Formula; Symmetry; Case; Theory; Mean distance from C to 2 O neighbours (for the defect's C) [Å]
alpha-Al2O3; R-3c; C on Al's site next to La on Al's site, charge -2, C1 symmetry; HSE06 at r2SCAN's lattice; 1.412